{"compound": "one adsorbed tin atom at a step with a triangular microfacet (B type) on the (111) surface of gold", "method": "RPBE", "energy at the lower step edge relative to the terrace [eV]": -0.372}